Computed values

InAlBP3 (space group Cm) | PET-MAD-S 1.6 (machine-learned potential) | cell volume per atom 18.6 Å³ per atom